Calculated properties

crystal & system & theory & remark & energy relative to the P3m1 structure [meV/atom] \\
\hline
4H-SiC & initial symmetry P63mc & WC & doubtful: it includes the strain energy of another functional's geometry & -0.85 \\